First-principles data

formula	case	method	remark	ion-clamped dielectric constant in the a direction	clamped-ion permittivity along the b axis	optical dielectric constant along the c axis
anatase cell of 16 TiO2 units with B occupying 3 of the Ti sites and 1 of the interstitial sites	energetically preferred among sampled configurations, mechanically free, P1 structure, axes a ≤ b of the anatase parent cell	DFT-PBEsol	the same calculation in PBEsol on the r2SCAN+rVV10 structure missed its lab check	5.69	5.37	5.55
coherent periodic TiO2/ZrO2 multilayer in the anatase structure with (001)-oriented layers	5 + 1 cation monolayers per repeat, stress-free, C2221, a ≤ b along the ideal anatase cell	DFT (LDA)	the same calculation in PBEsol on the r2SCAN+rVV10 structure missed its lab check	6.52	6.52	5.83